Computed values

Mo((CH3)3CN)2(N(CH3)2)2 adsorbed on Mo(321) precovered with 16.2 B per nm², A = 1.67 nm² | optB88-vdW//rev-vdW-DF2 (remark: the same calculation in rev-vdW-DF2 missed its lab check on clean surfaces; an adsorbed state may be short-lived; the clean surface was searched harder than the layer) | change in adsorption energy from the clean surface (positive if weaker): 0.45 eV